Task: estimate the HSE06 (partly with r²SCAN force constants) + T-matrix and Boltzmann transport result for tungsten replacing carbon in 4H-SiC (4H polytype, C(h) site, neutral, W relaxed off-site into an interstitial-vacancy-like configuration, defect concentration 1×10²⁰ cm⁻³, T = 300 K, RTA) (remark: the same calculation in r2SCAN missed its lab check; from a small supercell, whose images affect the defect strongly).
Answer: 50% accumulation frequency of the lattice thermal conductivity 2.1 THz and mean free path below which phonons carry 50% of the heat 980 nm

Q: What does r²SCAN-D4/SMD//B3LYP-D4 give for the aqueous-phase oxidation by the HO<sub>2</sub>⁻ anion of the Si-Si bond in Si(OH)F-Si on a silicon (100) surface modeled by an edge of a ten-atom silicon cage with H termination (3 additional explicit water molecules, 1 M etchant, stepwise oxidation) (remark: this method missed its lab check; no saddle was found, so a constrained structure stands in for it)?
A: The ΔG of TS1 for Si-O bond formation at 25 °C with respect to the separate reactants is 9.5 kJ/mol.

Q: What does RPBE//r²SCAN+rVV10 give for a neutral P atom on Si's site in Si(111) surface with H termination (A = 1.15 nm² per surface cell) (remark: r2SCAN+rVV10 missed its lab check)?
A: The segregation energy from the eighth atomic layer to the top atomic layer (negative if favourable) is 0.13 eV, the segregation energy from the eighth atomic layer to the second atomic layer (negative if favourable) is -0.02 eV, the segregation energy from the eighth atomic layer to the third atomic layer (negative if favourable) is 0.02 eV, the segregation energy from the eighth atomic layer to the fourth atomic layer (negative if favourable) is 0.02 eV and the segregation energy from the eighth atomic layer to the top atomic layer, with that site's H gone to the gas as ½ H2 (negative if favourable) is -0.73 eV.

Task: estimate the r2SCAN result for Ba-doped polar orthorhombic HfO<sub>2</sub> (Pca2₁) with Ba on 9.38% of cation sites and charge-compensating vacancies on 4.69% of O sites (σ = 0, single SQS configuration, Hf<sub>29</sub>Ba<sub>3</sub>O<sub>61</sub>) (remark: a more distorted form of the stress-free polar phase is lower).
Answer: mean static relative permittivity at constant strain 23.4, static dielectric constant for E ∥ a (long axis), clamped cell 21.3, low-frequency dielectric constant along [010], clamped cell 24.2 and ε<sub>c</sub> at fixed strain (static, polar axis) 24.6